DFT results

crystal; space group; case; method; remark; result
MgO; -; missing O atom, in its lowest form at each charge; DFT-HSE06; not checked against measurements; "change in defect formation energy at -1.5% volumetric strain under hydrostatic deformation, charge state +2, Fermi level at the VBM 94 meV; change in defect formation energy at +1.5% volumetric strain under hydrostatic deformation, charge state +2, Fermi level at the VBM -96 meV; strain-induced shift in formation energy under -2% in-plane biaxial strain on (001), q = +2, E_F = E_VBM 263 meV; strain-induced shift in formation energy under +2% in-plane biaxial strain on (001), q = +2, E_F = E_VBM -128 meV; ΔE_f (q = +2, E_F = E_VBM) at -1% strain under uniaxial stress along [110] 103 meV; ΔE_f (q = +2, E_F = E_VBM) at +1% strain under uniaxial stress along [110] 46 meV"
rhombohedral LaAlO₃; No. 167; Cu replacing Al, in its lowest form at each charge; DFT-HSE06; "rough, as the host's stress is far from linear; not checked against measurements"; "change in defect formation energy at -1.5% volumetric strain under hydrostatic deformation, charge state -2, Fermi level at the VBM 282 meV; change in defect formation energy at +1.5% volumetric strain under hydrostatic deformation, charge state -2, Fermi level at the VBM -280 meV; strain-induced shift in formation energy under +2% in-plane biaxial strain on (001), q = -2, E_F = E_VBM -852 meV; ΔE_form (-1% strain, uniaxial stress ∥ [100], q = -2, E_F at VBM, most stable orientation) -95 meV; ΔE_form (+1% strain, uniaxial stress ∥ [100], q = -2, E_F at VBM, most stable orientation) -148 meV"
low quartz (SiO₂); -; B replacing Si, in its lowest form at each charge; DFT-HSE06; "the supercell may bias an open shell's anisotropy; not checked against measurements"; "formation energy relative to the unstrained crystal at -1.5% hydrostatic volume strain, defect charge 0 -18 meV; formation energy relative to the unstrained crystal at +1.5% hydrostatic volume strain, defect charge 0 18 meV; ΔE_form (-2% biaxial strain, (001) plane, q = 0) -50 meV; ΔE_form (+2% biaxial strain, (001) plane, q = 0) 44 meV; E_form(ε = -1%) − E_form(ε = 0), uniaxial σ ∥ [100], q = 0, lowest-energy orientation -40 meV; E_form(ε = +1%) − E_form(ε = 0), uniaxial σ ∥ [100], q = 0, lowest-energy orientation -11 meV"
corundum (Al₂O₃); -; interstitial Pt atom, in its lowest form at each charge; DFT-HSE06; not checked against measurements; "formation energy relative to the unstrained crystal at -1.5% hydrostatic volume strain, defect charge 0 585 meV; formation energy relative to the unstrained crystal at +1.5% hydrostatic volume strain, defect charge 0 -603 meV; ΔE_form (-2% biaxial strain, (001) plane, q = 0) 941 meV; ΔE_form (+2% biaxial strain, (001) plane, q = 0) -1063 meV; E_form(ε = -1%) − E_form(ε = 0), uniaxial σ ∥ [100], q = 0, lowest-energy orientation 151 meV; E_form(ε = +1%) − E_form(ε = 0), uniaxial σ ∥ [100], q = 0, lowest-energy orientation -195 meV"
β-Si₃N₄; No. 176; interstitial H atom, in its lowest form at each charge; DFT-HSE06; not checked against measurements; "change in defect formation energy at -1.5% volumetric strain under hydrostatic deformation, charge state +1, Fermi level at the VBM 49 meV; change in defect formation energy at +1.5% volumetric strain under hydrostatic deformation, charge state +1, Fermi level at the VBM -50 meV; strain-induced shift in formation energy under -2% in-plane biaxial strain on (001), q = +1, E_F = E_VBM 136 meV; strain-induced shift in formation energy under +2% in-plane biaxial strain on (001), q = +1, E_F = E_VBM -158 meV; ΔE_form (-1% strain, uniaxial stress ∥ [100], q = +1, E_F at VBM, most stable orientation) 23 meV; ΔE_form (+1% strain, uniaxial stress ∥ [100], q = +1, E_F at VBM, most stable orientation) -20 meV"
alpha-Ti; -; W on a lattice site; DFT-PBEsol; this method missed its lab check; "change in defect formation energy at -1.5% volumetric strain under hydrostatic deformation -19 meV; change in defect formation energy at +1.5% volumetric strain under hydrostatic deformation 21 meV; formation energy relative to the unstrained crystal at -2% biaxial strain in the (001) plane -76 meV; formation energy relative to the unstrained crystal at +2% biaxial strain in the (001) plane -2 meV; ΔE_form (-1% strain, uniaxial stress ∥ [100], most stable orientation) -53 meV; ΔE_form (+1% strain, uniaxial stress ∥ [100], most stable orientation) -58 meV"
diamond cubic Si; Fd-3m; N on Si's site next to interstitial Ni, in its lowest form at each charge; DFT-HSE06; -; "change in defect formation energy at -1.5% volumetric strain under hydrostatic deformation, charge state +1, Fermi level at the VBM -114 meV; change in defect formation energy at +1.5% volumetric strain under hydrostatic deformation, charge state +1, Fermi level at the VBM 108 meV; change in defect formation energy at -2% biaxial strain in the (001) plane, most favorable orientation, charge state +1, Fermi level at the VBM -163 meV; change in defect formation energy at +2% biaxial strain in the (001) plane, most favorable orientation, charge state +1, Fermi level at the VBM 280 meV; ΔE_form (-1% strain, uniaxial stress ∥ [110], q = +1, E_F at VBM, most stable orientation) -32 meV; ΔE_form (+1% strain, uniaxial stress ∥ [110], q = +1, E_F at VBM, most stable orientation) 16 meV"
BN; No. 216; complex of O replacing N and a missing N atom, in its lowest form at each charge; DFT-HSE06; not checked against measurements; "formation energy relative to the unstrained crystal at -1.5% hydrostatic volume strain, defect charge 0 -43 meV; formation energy relative to the unstrained crystal at +1.5% hydrostatic volume strain, defect charge 0 30 meV; formation energy shift for q = 0 under -2% in-plane biaxial strain on (001), energetically preferred orientation -284 meV; formation energy shift for q = 0 under +2% in-plane biaxial strain on (001), energetically preferred orientation -47 meV; E_form(ε = -1%) − E_form(ε = 0), uniaxial σ ∥ [110], q = 0, lowest-energy orientation -175 meV; E_form(ε = +1%) − E_form(ε = 0), uniaxial σ ∥ [110], q = 0, lowest-energy orientation -164 meV"
4H-SiC; -; complex of F replacing C and an interstitial F atom, in its lowest form at each charge; DFT-HSE06; not checked against measurements; "change in defect formation energy at -1.5% volumetric strain under hydrostatic deformation, charge state +1, Fermi level at the VBM 242 meV; change in defect formation energy at +1.5% volumetric strain under hydrostatic deformation, charge state +1, Fermi level at the VBM -236 meV; strain-induced shift in formation energy under -2% in-plane biaxial strain on (001), q = +1, E_F = E_VBM 619 meV; strain-induced shift in formation energy under +2% in-plane biaxial strain on (001), q = +1, E_F = E_VBM -524 meV; ΔE_form (-1% strain, uniaxial stress ∥ [100], q = +1, E_F at VBM, most stable orientation) 130 meV; ΔE_form (+1% strain, uniaxial stress ∥ [100], q = +1, E_F at VBM, most stable orientation) -109 meV"
m-HfO₂; -; complex of Mg replacing Hf and an interstitial Cu atom, in its lowest form at each charge; DFT-HSE06; "the supercell may bias an open shell's anisotropy; not checked against measurements"; "formation energy relative to the unstrained crystal at -1.5% hydrostatic volume strain, defect charge 0 86 meV; formation energy relative to the unstrained crystal at +1.5% hydrostatic volume strain, defect charge 0 -82 meV; ΔE_form (-2% biaxial strain, (001) plane, q = 0) 159 meV; ΔE_form (+2% biaxial strain, (001) plane, q = 0) -172 meV; strain-induced shift in formation energy for charge state q = 0, uniaxial stress along [100], ε = -1% 61 meV; strain-induced shift in formation energy for charge state q = 0, uniaxial stress along [100], ε = +1% -61 meV"
C; No. 227; complex of B on a lattice site and Si on a lattice site, in its lowest form at each charge; DFT-HSE06; -; "formation energy relative to the unstrained crystal at -1.5% hydrostatic volume strain, defect charge 0 456 meV; formation energy relative to the unstrained crystal at +1.5% hydrostatic volume strain, defect charge 0 -447 meV; formation energy shift for q = 0 under -2% in-plane biaxial strain on (001), energetically preferred orientation 1044 meV; formation energy shift for q = 0 under +2% in-plane biaxial strain on (001), energetically preferred orientation -1068 meV; E_form(ε = -1%) − E_form(ε = 0), uniaxial σ ∥ [110], q = 0, lowest-energy orientation 218 meV; E_form(ε = +1%) − E_form(ε = 0), uniaxial σ ∥ [110], q = 0, lowest-energy orientation -297 meV"
CuAu-I ordered InGaAs2; P-4m2; vacancy of As next to a vacancy of In, an ordered alloy, in its lowest form at each charge; DFT-HSE06; not checked against measurements; "change in defect formation energy at -1.5% volumetric strain under hydrostatic deformation, charge state +1, Fermi level at the VBM -38 meV; change in defect formation energy at +1.5% volumetric strain under hydrostatic deformation, charge state +1, Fermi level at the VBM 15 meV; strain-induced shift in formation energy under -2% in-plane biaxial strain on (001), q = +1, E_F = E_VBM -175 meV; formation energy at -1% strain under uniaxial stress along [100] (tetragonal axes) relative to the unstrained crystal, charge state +1, energetically most favourable orientation, Fermi level at the valence band maximum -1 meV; formation energy at +1% strain under uniaxial stress along [100] (tetragonal axes) relative to the unstrained crystal, charge state +1, energetically most favourable orientation, Fermi level at the valence band maximum 48 meV"
InGaZnO4; P2/m; W on In's site next to a vacancy of Zn, with its cations ordered, in its lowest form at each charge; DFT-HSE06; "the supercell may bias an open shell's anisotropy; not checked against measurements"; "change in defect formation energy at -1.5% volumetric strain under hydrostatic deformation, charge state +2, Fermi level at the VBM 9 meV; change in defect formation energy at +1.5% volumetric strain under hydrostatic deformation, charge state +2, Fermi level at the VBM -40 meV; strain-induced shift in formation energy under -2% in-plane biaxial strain on (001), q = +2, E_F = E_VBM -443 meV; strain-induced shift in formation energy under +2% in-plane biaxial strain on (001), q = +2, E_F = E_VBM 362 meV; ΔE_f (q = +2, E_F = E_VBM) at -1% strain under uniaxial stress along [100] -10 meV; ΔE_f (q = +2, E_F = E_VBM) at +1% strain under uniaxial stress along [100] -1 meV"
rutile GeO2; P42/mnm; F on O's site next to a vacancy of O, in its lowest form at each charge; DFT-HSE06; "the pair may not be bound; not checked against measurements"; "change in defect formation energy at -1.5% volumetric strain under hydrostatic deformation, charge state +3, Fermi level at the VBM 136 meV; change in defect formation energy at +1.5% volumetric strain under hydrostatic deformation, charge state +3, Fermi level at the VBM -159 meV; strain-induced shift in formation energy under -2% in-plane biaxial strain on (001), q = +3, E_F = E_VBM 124 meV; strain-induced shift in formation energy under +2% in-plane biaxial strain on (001), q = +3, E_F = E_VBM -367 meV; ΔE_form (-1% strain, uniaxial stress ∥ [100], q = +3, E_F at VBM, most stable orientation) 4 meV; ΔE_form (+1% strain, uniaxial stress ∥ [100], q = +3, E_F at VBM, most stable orientation) -62 meV"
W; -; Ti on a lattice site; DFT-PBEsol; this method missed its lab check; "change in defect formation energy at -1.5% volumetric strain under hydrostatic deformation -24 meV; change in defect formation energy at +1.5% volumetric strain under hydrostatic deformation 17 meV; formation energy relative to the unstrained crystal at -2% biaxial strain in the (110) plane -56 meV; formation energy relative to the unstrained crystal at +2% biaxial strain in the (110) plane 7 meV; ΔE_f at -1% strain under uniaxial stress along [100] -8 meV; ΔE_f at +1% strain under uniaxial stress along [100] 5 meV"
cubic Y2O3; Ia-3; Hf on Y's site, in its lowest form at each charge; DFT-HSE06; not checked against measurements; "change in defect formation energy at -1.5% volumetric strain under hydrostatic deformation, charge state +1, Fermi level at the VBM -110 meV; change in defect formation energy at +1.5% volumetric strain under hydrostatic deformation, charge state +1, Fermi level at the VBM 107 meV; change in defect formation energy at -2% biaxial strain in the (001) plane, most favorable orientation, charge state +1, Fermi level at the VBM -122 meV; change in defect formation energy at +2% biaxial strain in the (001) plane, most favorable orientation, charge state +1, Fermi level at the VBM 196 meV; ΔE_form (-1% strain, uniaxial stress ∥ [110], q = +1, E_F at VBM, most stable orientation) -38 meV; ΔE_form (+1% strain, uniaxial stress ∥ [110], q = +1, E_F at VBM, most stable orientation) 21 meV"
InP; -; complex of a missing In atom and an interstitial H atom, in its lowest form at each charge; DFT-HSE06; -; "change in defect formation energy at -1.5% volumetric strain under hydrostatic deformation, charge state -2, Fermi level at the VBM -96 meV; change in defect formation energy at +1.5% volumetric strain under hydrostatic deformation, charge state -2, Fermi level at the VBM 74 meV; change in defect formation energy at -2% biaxial strain in the (001) plane, most favorable orientation, charge state -2, Fermi level at the VBM -293 meV; change in defect formation energy at +2% biaxial strain in the (001) plane, most favorable orientation, charge state -2, Fermi level at the VBM -185 meV; ΔE_form (-1% strain, uniaxial stress ∥ [110], q = -2, E_F at VBM, most stable orientation) -140 meV; ΔE_form (+1% strain, uniaxial stress ∥ [110], q = -2, E_F at VBM, most stable orientation) -49 meV"
GaN; -; Ge replacing N, in its lowest form at each charge; DFT-HSE06; not checked against measurements; "change in defect formation energy at -1.5% volumetric strain under hydrostatic deformation, charge state +1, Fermi level at the VBM 337 meV; change in defect formation energy at +1.5% volumetric strain under hydrostatic deformation, charge state +1, Fermi level at the VBM -329 meV; strain-induced shift in formation energy under -2% in-plane biaxial strain on (001), q = +1, E_F = E_VBM 528 meV; strain-induced shift in formation energy under +2% in-plane biaxial strain on (001), q = +1, E_F = E_VBM -424 meV; ΔE_form (-1% strain, uniaxial stress ∥ [100], q = +1, E_F at VBM, most stable orientation) 126 meV; ΔE_form (+1% strain, uniaxial stress ∥ [100], q = +1, E_F at VBM, most stable orientation) -60 meV"
Pt; Fm-3m; Cd on Pt's site; DFT-PBEsol; this method missed its lab check; "change in defect formation energy at -1.5% volumetric strain under hydrostatic deformation 70 meV; change in defect formation energy at +1.5% volumetric strain under hydrostatic deformation -72 meV; formation energy relative to the unstrained crystal at -2% biaxial strain in the (111) plane 93 meV; formation energy relative to the unstrained crystal at +2% biaxial strain in the (111) plane -50 meV; ΔE_f at -1% strain under uniaxial stress along [100] 8 meV; ΔE_f at +1% strain under uniaxial stress along [100] -8 meV"
rutile SnO₂; No. 136; W replacing Sn, in its lowest form at each charge; DFT-HSE06; "the supercell may bias an open shell's anisotropy; not checked against measurements"; "change in defect formation energy at -1.5% volumetric strain under hydrostatic deformation, charge state +1, Fermi level at the VBM -75 meV; change in defect formation energy at +1.5% volumetric strain under hydrostatic deformation, charge state +1, Fermi level at the VBM 73 meV; strain-induced shift in formation energy under -2% in-plane biaxial strain on (001), q = +1, E_F = E_VBM -198 meV; strain-induced shift in formation energy under +2% in-plane biaxial strain on (001), q = +1, E_F = E_VBM 173 meV; ΔE_f (q = +1, E_F = E_VBM) at -1% strain under uniaxial stress along [100] -21 meV; ΔE_f (q = +1, E_F = E_VBM) at +1% strain under uniaxial stress along [100] 18 meV"
AlN; -; complex of Mg replacing Al and an interstitial H atom, in its lowest form at each charge; DFT-HSE06; not checked against measurements; "formation energy relative to the unstrained crystal at -1.5% hydrostatic volume strain, defect charge 0 134 meV; formation energy relative to the unstrained crystal at +1.5% hydrostatic volume strain, defect charge 0 -133 meV; ΔE_form (-2% biaxial strain, (001) plane, q = 0) 246 meV; ΔE_form (+2% biaxial strain, (001) plane, q = 0) -274 meV; E_form(ε = -1%) − E_form(ε = 0), uniaxial σ ∥ [100], q = 0, lowest-energy orientation 33 meV; E_form(ε = +1%) − E_form(ε = 0), uniaxial σ ∥ [100], q = 0, lowest-energy orientation -71 meV"
diamond-cubic Ge; Fd-3m; Zr on Ge's site, in its lowest form at each charge; DFT-HSE06; -; "formation energy relative to the unstrained crystal at -1.5% hydrostatic volume strain, defect charge 0 35 meV; formation energy relative to the unstrained crystal at +1.5% hydrostatic volume strain, defect charge 0 -39 meV; formation energy shift for q = 0 under -2% in-plane biaxial strain on (001), energetically preferred orientation 23 meV; formation energy shift for q = 0 under +2% in-plane biaxial strain on (001), energetically preferred orientation -103 meV; E_form(ε = -1%) − E_form(ε = 0), uniaxial σ ∥ [110], q = 0, lowest-energy orientation -43 meV; E_form(ε = +1%) − E_form(ε = 0), uniaxial σ ∥ [110], q = 0, lowest-energy orientation -70 meV"
c-In₂O₃; -; complex of F replacing O and N replacing O, in its lowest form at each charge; DFT-HSE06; "the supercell may bias an open shell's anisotropy; not checked against measurements"; "change in defect formation energy at -1.5% volumetric strain under hydrostatic deformation, charge state +1, Fermi level at the VBM 76 meV; change in defect formation energy at +1.5% volumetric strain under hydrostatic deformation, charge state +1, Fermi level at the VBM -76 meV; ΔE_form (+1% strain, uniaxial stress ∥ [110], q = +1, E_F at VBM, most stable orientation) -52 meV"
cubic Sc₂O₃; No. 206; interstitial H atom, in its lowest form at each charge; DFT-HSE06; not checked against measurements; "change in defect formation energy at -1.5% volumetric strain under hydrostatic deformation, charge state -1, Fermi level at the VBM 63 meV; change in defect formation energy at +1.5% volumetric strain under hydrostatic deformation, charge state -1, Fermi level at the VBM -63 meV; change in defect formation energy at -2% biaxial strain in the (001) plane, most favorable orientation, charge state -1, Fermi level at the VBM 47 meV; change in defect formation energy at +2% biaxial strain in the (001) plane, most favorable orientation, charge state -1, Fermi level at the VBM -167 meV; ΔE_form (-1% strain, uniaxial stress ∥ [110], q = -1, E_F at VBM, most stable orientation) -7 meV; ΔE_form (+1% strain, uniaxial stress ∥ [110], q = -1, E_F at VBM, most stable orientation) -45 meV"